First-principles data

* a-In-Ga-O (cation ratio In:Ga = 1:2), Ga atom (with a share of the trapped electrons; neighbours O at 1.89, 1.90 and 1.95 Å; nearest metal In at 2.62 Å; 3.42 Å from the defect) at interstitial H (charge -1; as a hydroxyl; nearest metals Ga at 2.3 Å, Ga at 2.6 Å, Ga at 2.7 Å, In at 2.8 Å and Ga at 3.1 Å): LAK ΔSCF on r2SCAN geometries (remark: not checked against measurements; a learned potential made the glass; metals trap two of the electrons, and in HSE06 such forms are almost never as stable as charge +1; includes a lasting rearrangement of the glass; without the cell's charged background, about 0.2 eV higher per unit of positive charge) Ga 2p core-level binding energy shift relative to the Ga average in the defect-free film -0.66 eV
* amorphous Ga2O3, Ga atom (neighbours O at 1.87, 1.89, 2.01 and 2.04 Å; H at 1.65 Å; nearest metal Ga at 2.79 Å; 1.65 Å from the defect) at an O vacancy holding one H (charge +1; as H on metal; the missing O was bonded to 3 Ga; nearest metals Ga at 1.8 Å, Ga at 2.0 Å, Ga at 2.9 Å, Ga at 3.0 Å and Ga at 3.4 Å): HSE06 ΔSCF on r2SCAN geometries (remark: not checked against measurements; a learned potential made the glass; without the cell's charged background, about 0.2 eV higher per unit of positive charge) Ga 2p core-level binding energy shift relative to the Ga average in the defect-free film 0.05 eV